First-principles data

We ran r2SCAN+rVV10 on the reaction Hf(NEtMe)4 → Hf(NEtMe)3* + NEtMe* (Hf(NEtMe)4 = tetrakis(ethylmethylamido)hafnium) at a full inhibitor layer of (dimethylamino)trimethylsilane (bound by SiMe3(NMe2) → SiC5H14N* + ½ H2; 2.0 per nm²) on bare tungsten(110) (1.48 nm² cell) (remark: not checked against measurements; the inhibitors move aside, over an unknown barrier) and found that its energy of the transition state with respect to the separated reactants is 1.55 eV, its activation energy from the adsorbed state is 2.33 eV, its ΔE‡ shift of the TS level by the inhibitor (inhibited − uninhibited, best site on each) is 4.82 eV and its energy of the adsorbed products relative to the separated reactants is 0.73 eV.
We ran ωB97M-V//r2SCAN+rVV10 on the reaction [CH3O3S]* + HfCp(NMe2)3 → NMe2* + [CH3O3S]Hf(C5H5)(NMe2)2 (HfCp(NMe2)3 = (cyclopentadienyl)tris(dimethylamido)hafnium) at a full inhibitor layer of methanesulfonic acid (bound by MeSO3H + OH* → CH3SO3* + H2O; 3.4 per nm²), less one molecule per cell, on amorphous SiO2 with 4.1 OH per nm² (1.45 nm² cell) (remark: not checked against measurements; one patch of a glass that a learned potential made; the slab has a lower form) and found that its energy of the transition state with respect to the separated reactants is -0.42 eV, its activation energy from the adsorbed state is 0.40 eV, its energy of the adsorbed products relative to the separated reactants is -1.49 eV and its reaction energy from the separated reactants to the separated products is -0.77 eV.
When the reaction HfCl4 → HfCl3* + Cl* at a full inhibitor layer of butanal (bound by butanal → C4H7O* + ½ H2; 3.8 per nm²), less one molecule per cell, on bare ruthenium(0001) (1.57 nm² cell) is calculated with rev-vdW-DF2//r2SCAN+rVV10 (remark: not checked against measurements; from a constrained structure, not a true saddle; the inhibitors move aside, over an unknown barrier), the energy of the transition state with respect to the separated reactants is -1.93 eV, the activation energy from the adsorbed state is 0.18 eV and the ΔE‡ shift of the TS level by the inhibitor (inhibited − uninhibited, best site on each) is 0.39 eV.
When the reaction Hf(NMe2)4 → HfC8H24N4(H)* (in which the surface's O-H bond parts, with what it took from the surface in brackets; Hf(NMe2)4 = tetrakis(dimethylamido)hafnium) at a full inhibitor layer of 2,2,6,6-tetramethyl-3,5-heptanedione (enol) (bound by Hthd + OH* → C11H19O2* + H2O; 1.7 per nm²) on amorphous HfO2 with 6.7 OH per nm² (1.19 nm² cell) is calculated with optB88-vdW//r2SCAN+rVV10 (remark: not checked against measurements; one patch of a glass that a learned potential made), the energy of the transition state with respect to the separated reactants is 0.73 eV, the activation energy from the adsorbed state is 1.65 eV, the ΔE‡ shift of the TS level by the inhibitor (inhibited − uninhibited, best site on each) is 3.01 eV and the energy of the adsorbed products relative to the separated reactants is -0.85 eV.
When the reaction [C5H7O2]* + Mo(C6H6)2 → [C5H7O2]Mo(C6H6)* + C6H6 at a full inhibitor layer of acetylacetone (enol) (bound by Hacac + OH* → C5H7O2* + H2O; 3.6 per nm²) on amorphous Al2O3 with 7.2 OH per nm² (1.11 nm² cell) is calculated with rev-vdW-DF2//r2SCAN+rVV10 (remark: not checked against measurements; a structure isn't fully relaxed; from a constrained structure, not a true saddle; one patch of a glass that a learned potential made; the slab has a lower form; the top may be a constrained point on the way into the layer; the true top may be higher), the energy of the transition state with respect to the separated reactants is 1.37 eV.
We ran r2SCAN+rVV10 on the reaction [C2F3O2]* + Hf(NMe2)4 → NMe2* + [C2F3O2]Hf(NMe2)3 (Hf(NMe2)4 = tetrakis(dimethylamido)hafnium) at a full inhibitor layer of CF3COOH (bound by CF3COOH + NH2* → C2O2F3* + NH3; 3.4 per nm²) on amorphous Si3N4 surface with 4.3 NH2 nm⁻² and 4.3 NH nm⁻² (1.16 nm² cell) (remark: not checked against measurements; an unconfirmed saddle; its edge-sharing tetrahedra may be unusually reactive; one patch of a glass that a learned potential made; the slab has a lower form) and found that its energy of the transition state with respect to the separated reactants is 1.75 eV and its activation energy from the adsorbed state is 2.62 eV.